When double perovskite Sr2AlNbO6 is calculated with MACE-MPA-0 (machine-learned potential), the formation energy per atom is -3.11 eV per atom.

When Sr4PbTe3Se2 in Cm is calculated with PBEsol, the formation energy per atom is -1.57 eV per atom.

When Cu2In2Te3S in C2 is calculated with PBEsol, the formation energy per atom is -0.28 eV per atom.

We ran PET-OMat-S (machine-learned potential) on YSH in P63/mmc and found that its formation energy per atom is -1.56 eV per atom.

When La3YP4 in Pm-3m is calculated with HSE06 (remark: doubtful: it includes the strain energy of another functional's geometry), the formation energy per atom is -1.77 eV per atom.

When ordered Mg0.5Hg0.5S in C2/m is calculated with WC (remark: doubtful: it includes the strain energy of another functional's geometry), the formation energy per atom is -0.78 eV per atom.

We ran vdW-DF2 on B5PAs2Sb2 in Imm2 (remark: doubtful: it includes the strain energy of another functional's geometry) and found that its formation energy per atom is 0.23 eV per atom.

When La3ZnCd in Cmcm is calculated with SOGGA, the formation energy per atom is -0.20 eV per atom.

When Co3Ag2Cu3 intermetallic in P3m1 is calculated with HSE06, the formation energy per atom is 0.09 eV per atom.

When LaRhZnGe2 in I-4m2 is calculated with PBEsol, the formation energy per atom is -0.71 eV per atom.

When the lutetium scandium boride LuSc3B8 in P6/mmm is calculated with HSE06, the formation energy per atom is -0.86 eV per atom.

We ran MS2 on W3Ta intermetallic in Pm-3n (remark: doubtful: it includes the strain energy of another functional's geometry) and found that its formation energy per atom is 0.13 eV per atom.

When Hf2MoAu intermetallic in P4/mmm is calculated with LDA, the formation energy per atom is -0.41 eV per atom.

We ran MS-PBEl on the magnesium zirconium arsenide MgZr3As in Pm-3m and found that its formation energy per atom is -0.10 eV per atom.

When the calcium magnesium antimonide CaMg2Sb2 in P-3m1 is calculated with LDA, the formation energy per atom is -0.76 eV per atom.

We ran LDA on HfZr3Cl8 in R3m (remark: doubtful: it includes the strain energy of another functional's geometry) and found that its formation energy per atom is -1.96 eV per atom.

We ran rev-vdW-DF2 on the titanium molybdenum sulfide TiMoS4 in R3m (remark: doubtful: it includes the strain energy of another functional's geometry) and found that its formation energy per atom is -1.16 eV per atom.

We ran PET-OMat-S (machine-learned potential) on CaY3 in P4/mmm and found that its formation energy per atom is 0.07 eV per atom.

We ran PET-OMAD-S (machine-learned potential) on SrScIn intermetallic in P4/nmm and found that its formation energy per atom is -0.34 eV per atom.

We ran HSE06 on B5AlAs2Sb4 in P3m1 (remark: doubtful: it includes the strain energy of another functional's geometry) and found that its formation energy per atom is 0.27 eV per atom.

We ran MACE-MPA-0 (machine-learned potential) on the silver bismuth gallium oxide Ag2BiGaO4 in P-3m1 and found that its formation energy per atom is -1.01 eV per atom.

We ran PET-OMat-S (machine-learned potential) on BaAuSn intermetallic in Imm2 and found that its formation energy per atom is -0.73 eV per atom.

We ran r²SCAN+SOC on Ba2Hg intermetallic in I4/mmm (remark: doubtful: it includes the strain energy of another functional's geometry) and found that its formation energy per atom is -0.48 eV per atom.

When NbRuAl intermetallic in Cmcm is calculated with r2SCAN, the formation energy per atom is -0.46 eV per atom.